Simulation summary

formula, space group, case, theory, remark, ΔH_f [eV atom⁻¹]
TaTiNbW4Cr, R-3m, R-3m order with 100% unlike pairs, LDA, doubtful: it includes the strain energy of another functional's geometry, 0.02
In2S2Se, "R-3m, no. 166", -, PET-MAD-S 1.6+D3(BJ) (machine-learned potential), -, -0.77
BiLi7O6, "R3, no. 146", -, r²SCAN, -, -1.87
Cu3Ti4, "I4/mmm, no. 139", -, SOGGA, -, -0.12